Simulation summary

With PBEsol, we obtain for Ga2Hg2Pt2Rh (I4/mmm) a density of 15.26 g/cm³, an energy above competing phases of 91 meV/atom and a states at Fermi level of 0.36 per eV per atom.
With r2SCAN, we obtain for RuV3 (Fm-3m) a density of 8.03 g/cm³, an energy above competing phases of 18 meV/atom, a cohesive energy of 5.38 eV/atom and a states at Fermi level of 0.51 per eV per atom.
Calculations on W4SbN71 (P1) (nonmagnetic calculation) with HSE06+D3 yield a density of 2.71 g/cm³.
Calculations on WZnMg2N4 (Pmn21) with r²SCAN+rVV10 yield a density of 5.86 g/cm³, an energy above competing phases of 5 meV/atom and a cohesive energy of 4.99 eV/atom.
With r²SCAN+rVV10, we obtain for Hf12Cs3N16 (P321) a density of 10.07 g/cm³, an energy above competing phases of 17 meV/atom, a cohesive energy of 6.88 eV/atom and a states at Fermi level of 0.16 per eV per atom.
Calculations on Na5Fe4As5O24Se (I-4c2) with r²SCAN+rVV10 yield a density of 4.32 g/cm³, an energy above competing phases of 11 meV/atom and a cohesive energy of 4.49 eV/atom.
Calculations on Na3Ga(HPO4)(PO4)(OH) (C2/m) with r2SCAN yield a density of 3.00 g/cm³, an energy above competing phases of -15 meV/atom and a cohesive energy of 4.70 eV/atom.
With r2SCAN, we obtain for MgLi2SiTe2Se2 (Pc) a density of 3.64 g/cm³, an energy above competing phases of 12 meV/atom and a cohesive energy of 3.34 eV/atom.